- La2Ir2In (Immm): r²SCAN enthalpy of formation -0.7 eV per atom